r2SCAN run on Hf2TaNi (space group P4/mmm) finished: nearest neighbours (Hf–Ni) = 2.74 Å, nearest neighbours (Hf–Ta) = 3.03 Å
r2SCAN run on BaCu6Ge2 (space group P4/mmm) finished: nearest neighbours (Cu–Ge) = 2.41 Å, nearest neighbours (Cu–Cu) = 2.49 Å, nearest neighbours (Ba–Ge) = 3.47 Å
r2SCAN run on BiO6SbZr (space group P-31c) finished: nearest neighbours (Sb–O) = 1.99 Å, nearest neighbours (Zr–O) = 2.10 Å, nearest neighbours (Bi–O) = 2.40 Å
r2SCAN run on NpOSe (space group P4/nmm) finished: nearest neighbours (Np–O) = 2.33 Å, nearest neighbours (Np–Se) = 3.03 Å
r2SCAN+rVV10 run on Br4CaCd (space group C2/m) finished: nearest neighbours (Cd–Br) = 2.78 Å, nearest neighbours (Ca–Br) = 2.87 Å
r2SCAN+rVV10 run on HgC2NH2I2 (space group P-1) finished: nearest neighbours (C–H) = 1.08 Å, nearest neighbours (C–N) = 1.33 Å, nearest neighbours (Hg–N) = 2.53 Å, nearest neighbours (Hg–I) = 2.64 Å
r2SCAN+rVV10 run on BeCl4InK (space group P21/m) finished: nearest neighbours (Be–Cl) = 2.01 Å, nearest neighbours (K–Cl) = 3.06 Å, nearest neighbours (In–Cl) = 3.12 Å
r2SCAN run on Cu7Ni5 (space group C2/m) finished: nearest neighbours (Ni–Cu) = 2.45 Å, nearest neighbours (Ni–Ni) = 2.45 Å, nearest neighbours (Cu–Cu) = 2.48 Å